ordered W$_{0.5}$Mo$_{0.5}$Te$_{2}$, Ta$_\text{Mo}$ center in a sheet, doped with 25% tantalum by PBE => electron work function 4.63 eV
Rh, (111) film, about 11 Å thick, with Au for the outermost Rh by SCAN => electron work function 5.32 eV
vacancy-ordered double perovskite Rb$_{2}$WCl$_{6}$ (Fm$\bar{3}$m, no. 225), (111) face, film 5.7 angstroms in thickness by PBEsol => electron work function 3.97 eV
orthorhombic HfTiNbN$_{3}$ (Imm2, no. 44), (010) face, film 8.7 angstroms in thickness by PBEsol => electron work function 2.71 eV
NiSi2 (Fm-3m), (111) surface, 15.6 Å film by LDA => electron work function 4.66 eV [observed: NiSi2 (Fm-3m): work function 5.03 eV]
rhombohedral AuAg (R$\bar{3}$m, no. 166), (11$\bar{2}$0) face, film 5.7 angstroms in thickness by PBEsol => electron work function 4.58 eV
monoclinic InCu$_{3}$O$_{2}$ (P2, no. 3), (100) face, film 9.1 angstroms in thickness by PBE+U => electron work function 3.84 eV
HfZrC2 (R-3m), (10-10) surface, 5.7 Å film by PBEsol => electron work function 3.95 eV
orthorhombic ZrNiSi$_{2}$ (Pmn2$_{1}$, no. 31), (100) face, film 5.8 angstroms in thickness by PBE => electron work function 4.14 eV
cubic TiPtSi (F$\bar{4}$3m, no. 216), (110) face, film 6.3 angstroms in thickness by PBE => electron work function 4.15 eV
rhombohedral CoAuTl$_{2}$Al$_{2}$ (R$\bar{3}$m, no. 166), (11$\bar{2}$0) face, film 8.4 angstroms in thickness by PBEsol => electron work function 4.14 eV
monoclinic Ni$_{5}$Ag$_{2}$ (C2/m, no. 12), (100) face, film 10.2 angstroms in thickness by PBE => electron work function 4.70 eV